Computed values

optB88-vdW//r²SCAN+rVV10 gives an inhibitor layer of butanoic acid (bound by nPrCOOH + OH* → C4H7O2* + H2O) on amorphous HfO2 with 6.7 OH per nm² (1.19 nm² cell) (remark: r2SCAN+rVV10 missed its lab check on layers' densities and losses; one patch of a glass that a learned potential made) a coverage-dependent reaction energy per added molecule (0 to 0.8 molecules per nm²) of -0.60 eV, a coverage-dependent reaction energy per added molecule (0.8 to 1.7 molecules per nm²) of -0.80 eV, a coverage-dependent reaction energy per added molecule (1.7 to 2.5 molecules per nm²) of -1.14 eV, a coverage-dependent reaction energy per added molecule (2.5 to 3.3 molecules per nm²) of -1.23 eV, a coverage-dependent reaction energy per added molecule (3.3 to 4.2 molecules per nm²) of -0.29 eV and a coverage-dependent reaction energy per added molecule (4.2 to 5 molecules per nm²) of -0.34 eV.

ωB97M-V//ωB97X-D3(BJ) gives the gas-phase reaction between Nb(CH3)3Cl2 and SiH2 yielding the insertion product Nb(SiH2CH3)(CH3)2Cl2 (remark: this method missed its lab check on transition metals' reaction enthalpies) a 298 K reaction enthalpy of -238.0 kJ/mol, a reaction free energy ΔG at 100 °C and 1 bar of -175.9 kJ/mol, a reaction free energy ΔG at 200 °C and 1 bar of -159.6 kJ/mol, a reaction free energy ΔG at 300 °C and 1 bar of -143.6 kJ/mol and a reaction free energy ΔG at 400 °C and 1 bar of -127.7 kJ/mol.

LDA predicts that w-ZnO:Mg with Mg at 66.7% of cation sites ((0001) film at -2% biaxial strain, one quasi-random Mg32Zn16O48 cell) (remark: the same calculation in r2SCAN+rVV10 missed its lab check) has an electronic dielectric constant in the basal plane of 3.40 and an optical dielectric constant along the c-axis of 3.50.

HSE06-D3(BJ)//r²SCAN+rVV10 predicts that the etch reaction NiCl2(s) + NH3(g) → NiCl(NH2)(g) + HCl(g) of solid NiCl2 (R-3m) (remark: only r2SCAN+rVV10 has a lab check's verdict) has a ΔE_rxn per atom removed (overall reaction) of 3.54 eV.

r²SCAN+rVV10//rev-vdW-DF2 gives the reaction Mo(N(CH3)2)2(NH2)* + H* → Mo(N(CH3)2)(NH2)* + HN(CH3)2* on Mo/N-terminated β-Mo2N(001) (remark: the same calculation in rev-vdW-DF2 missed its lab check; the saddle is only one stage's, and another may be higher; DFT didn't follow the whole path) an E_TS − E_IS, with the reactants adsorbed separately as the initial state of 1.66 eV.

ωB97M-V//PBE0-D3(BJ) gives the gas-phase reaction [TiF4]2 → 2 TiF4 (remark: not checked against measurements) a Δ_dissH(298 K) of 33.1 kJ/mol, a ΔG_r at 298 K and 1 bar of -10 kJ/mol, a ΔG_r at 500 K and 1 bar of -43 kJ/mol and a ΔG_r at 700 K and 1 bar of -74 kJ/mol.

ωB97M-V/SMD//B3LYP-D4 gives the wet-etch step in which HF in water breaks the Si(OH)2-Si bond on a Si(100)-like edge of the H-capped Si10 cage (3 further explicit waters, etchant at 1 mol/L, associative path) (remark: this method missed its lab check; the vibrations don't confirm a saddle) a ΔG(separated reactants → TS2) for Si–Si bond cleavage at 25 °C of 57.5 kJ/mol.

r2SCAN predicts that AlN (wurtzite), Mg content 12.5% and Hf content 12.5% of cation sites (stress-free, one quasi-random Al36Mg6Hf6N48 cell) has a longitudinal sound velocity v_33^D of 8.24 km/s.

HSE06 predicts that an O vacancy near the interface of amorphous SiO2 on amorphous InGaZnO4 (model 2) (1.2 Å into the amorphous InGaZnO4 from interface 1, total charge 0, reaction: the O vacancy + H2 → 2 H on its cations) (remark: one path at one site in one model; an end point may not be fully relaxed; not checked against measurements) has a forward reaction barrier of 1.10 eV.

B2GP-PLYP-D3(BJ)//ωB97X-D3(BJ) gives the gas-phase dissociative ionization e⁻ + Hf(GeH3)Cl3 → HfCl3⁺ + GeH3 + 2 e⁻ (remark: not checked against measurements) an E_th (thermochemical, 0 K) of 10.53 eV.

r2SCAN gives H interstitial in amorphous In-Ga-O (In:Ga = 1:1) (180-atom sample no. 6) (remark: a learned potential made the glass; the activation energy is too high, to judge by measurements) a percolation threshold energy for long-range hopping above the most stable site, charge state +1 of 1.45 eV.

HSE06 on r²SCAN geometries gives a Zn atom (bonded to 4 O; 3.58 Å from the defect) at interstitial H (charge -1; as a hydroxyl; nearest metals Ga at 2.5 Å, Ga at 2.6 Å, Ga at 2.6 Å, In at 2.7 Å and Ga at 3.4 Å) in amorphous indium gallium zinc oxide with an atomic ratio of In:Ga:Zn = 1:2:1 (remark: such values missed their lab check; a learned potential made the glass; metals trap two of the electrons, and in HSE06 such forms are almost never as stable as charge +1; includes a lasting rearrangement of the glass) a ⁶⁷Zn NMR quadrupolar coupling parameter C_Q of 18.3 MHz.

PBEsol gives antipolar orthorhombic (Pbca) ZrO2 with Y on 6.25% of the cation sites, Ce on 3.12% of the cation sites and compensating vacancies on 1.56% of the O sites (stress-free, one quasi-random Zr29Y2CeO63 cell) (remark: not checked against measurements) a total energy difference with respect to the polar Pca2_1 polymorph of -4.4 meV per formula unit.

ωB97M-V with measured sublimation enthalpies predicts that the reaction MoOCl4(g) + 2 SiH4(g) → Mo(s) + 2 SiCl2(g) + 4 H2(g) + 1/2 O2(g) (remark: this method missed its lab check) has a 298 K reaction enthalpy of 0.91 eV.

LAK on r²SCAN+rVV10 geometries gives 2H-WS2 (P63/mmc) with a substitutional As_S density of 5.7×10²⁰ cm⁻³ (1.56% of the S sublattice) (bulk layered crystal, periodic array of neutral dopants, at the undoped r2SCAN+rVV10 lattice, no spin-orbit coupling) (remark: not checked against measurements) a no. of itinerant holes per dopant atom of 1.

PBEsol on r²SCAN+rVV10 geometries predicts that wurtzite AlN(0001) sandwiched between short-circuited Mo-terminated MoN(0001) electrodes (8 cation planes thick, NiAs-type MoN strained to fit the film, abrupt single-domain model) (remark: the same calculation in HSE06 missed its lab check) has a φ_Bn at the interface where P points from the electrode into the film of 2.00 eV, an electron SBH at the interface on the head side of the polarization vector of 2.63 eV, a p-type SBH (polarization away from the interface) of 2.23 eV and a p-type Schottky barrier with polarisation pointing towards the interface of 1.61 eV.